Simulation summary

According to SevenNet-l3i5 (machine-learned potential), Y4CoPd in C2/c (remark: without LO-TO splitting) has a highest zone-center phonon of 171 cm-1. At the DFT (PBEsol) level, K3LaF6 in C2/m, no. 12 (remark: without LO-TO splitting) shows a highest zone-center phonon of 430 cm-1. According to MACE-MPA-0 (machine-learned potential), FeNi6 in I4/mmm, no. 139 (remark: without LO-TO splitting) has a highest zone-center phonon of 267 cm-1. At the EAM (force field) level, Ta3Ag2 in I4/mmm, no. 139 (remark: doubtful: it relaxed to a cell whose proportions differ from the given one's by over 8%; without LO-TO splitting) shows a highest zone-center phonon of 153 cm-1.